formula, space group, system, theory, substitutional energy [eV]
geikielite (MgO3Ti), "R-3, rhombohedral", "rhodium on the titanium site, 1 in every 8 substituted", r2SCAN, 8.38
Ga6In2SSe7, "P3m1, trigonal", "chlorine on the selenium site (site 3 of 7), 1 in every 21 substituted", r²SCAN+D3(BJ), 1.02